compound & symmetry & case & theory & electron effective mass [m_0] \\
\hline
tetragonal ordered Cs$_{0.25}$Rb$_{0.75}$I$_{0.5}$Br$_{0.5}$ & I4/mmm, No. 139 & - & DFT-LDA & 0.33 \\
K2AgAlCl6 & Fm-3m & +0.8% biaxial strain in the (001) plane & GLLB-SC & 0.35 \\
monoclinic ordered SnGe$_{0.5}$Si$_{1.5}$N$_4$ & Pm, No. 6 & -1% biaxial strain in the (001) plane & GGA-PBEsol & 0.34 \\
wadsleyite (Mg$_2$SiO$_4$) & Imma, No. 74 & -1% uniaxial strain along [001] & GGA-PBEsol & 0.39 \\
rhombohedral Sr$_3$WO$_6$ & R$\bar{3}$, No. 148 & - & rSCAN & 1.38 \\
CuZn2GaS4 & I-42m & +2% uniaxial strain along [001] & PBE+rVV10L & 0.16 \\
rhombohedral ordered MgGe$_{0.5}$Si$_{0.5}$O$_3$ & R3, No. 146 & - & GGA-PBE & 0.39 \\
InGa3O6 & R3 & - & WC & 0.21 \\
Ba3SrTe4 & Pm-3m & +2% uniaxial strain along [110] & DFT-LDA & 0.29 \\
rhombohedral ordered AgTa$_{0.5}$Nb$_{0.5}$O$_3$ & R$\bar{3}$, No. 148 & - & GGA-PBE & 0.45 \\
Ga2AlSbAs2 & Cm & +1% biaxial strain in the (001) plane & GGA-PBEsol & 0.04 \\
trigonal RbAu$_3$Se$_2$ & P$\bar{3}$m1, No. 164 & - & LDA+SOC & 0.30 \\